DFT results

Task: estimate the r²SCAN+rVV10 result for La7Po8 (Fm-3m).
Answer: shear modulus 23 GPa and Young's modulus 60 GPa